Computed values

Q: What does DFT (r2SCAN) give for AgCuZrSe3 (space group P21/m)?
A: The barycentre of the filled part of the Se 4p band referenced to the valence band edge E<sub>v</sub> is -3.42 eV.